{"compound": "FePrSi", "space_group": "P4/nmm", "method": "PBE", "remark": "4f moments left out", "net magnetic moment [μB per atom]": 0.00}
{"compound": "Cr2FeO7", "space_group": "C2", "method": "r²SCAN+U", "net magnetic moment [μB per atom]": 0.00}
{"compound": "LaCrSb2", "space_group": "P4/nmm", "method": "PBE", "net magnetic moment [μB per atom]": 0.00}
{"compound": "CsK2Cu3P2", "space_group": "R-3m", "method": "r²SCAN", "net magnetic moment [μB per atom]": 0.00}
{"compound": "Mn3Rb4F12", "space_group": "I41/amd", "method": "r²SCAN+U", "net magnetic moment [μB per atom]": 0.00}
{"compound": "V2Ru2C", "space_group": "P63/mmc", "method": "r²SCAN", "net magnetic moment [μB per atom]": 0.22}
{"compound": "TaTlS2", "space_group": "P63/mmc", "method": "rev-vdW-DF2", "net magnetic moment [μB per atom]": 0.00}
{"compound": "CrBaCl4", "space_group": "I4/mcm", "method": "r²SCAN+U+rVV10", "net magnetic moment [μB per atom]": 0.00}
{"compound": "Mn2NaHO2", "space_group": "Cmc21", "method": "r²SCAN", "net magnetic moment [μB per atom]": 0.00}
{"compound": "Li5CsS3", "space_group": "P4/nmm", "method": "r²SCAN", "net magnetic moment [μB per atom]": 0.00}
{"compound": "RbCaBi", "space_group": "Pnma", "method": "r²SCAN", "net magnetic moment [μB per atom]": 0.00}
{"compound": "GdCs5Te4", "space_group": "Pmmn", "method": "PBE", "net magnetic moment [μB per atom]": 0.70}
{"compound": "ThPO4I", "space_group": "P21/c", "method": "r²SCAN+rVV10", "net magnetic moment [μB per atom]": 0.00}
{"compound": "Ca2PH", "space_group": "R-3m", "method": "r²SCAN+rVV10", "net magnetic moment [μB per atom]": 0.00}
{"compound": "CoScB4", "space_group": "Cmmm", "method": "r²SCAN", "net magnetic moment [μB per atom]": 0.00}
{"compound": "CoCrB2", "space_group": "Pmc21", "method": "PBE", "net magnetic moment [μB per atom]": 0.00}
{"compound": "W3CoB", "space_group": "Cmcm", "method": "r²SCAN", "net magnetic moment [μB per atom]": 0.38}
{"compound": "NbTi", "space_group": "Pm-3m", "method": "r²SCAN", "net magnetic moment [μB per atom]": 0.00}
{"compound": "GeSi2O6", "space_group": "I-42d", "method": "PBE", "net magnetic moment [μB per atom]": 0.00}
{"compound": "PdIrBaAs2", "space_group": "I4/mmm", "method": "r²SCAN", "net magnetic moment [μB per atom]": 0.00}
{"compound": "BC2N", "space_group": "R3m", "method": "r²SCANh", "net magnetic moment [μB per atom]": 0.00}
{"compound": "RuNiY2O6", "space_group": "P21/c", "method": "r²SCAN", "net magnetic moment [μB per atom]": 0.00}
{"compound": "SrKCl3", "space_group": "Pnma", "method": "r²SCAN", "net magnetic moment [μB per atom]": 0.00}
{"compound": "Co2Cs2S2Cl", "space_group": "I4/mmm", "method": "r²SCAN+rVV10", "remark": "the magnetic order is undecided", "net magnetic moment [μB per atom]": 0.00}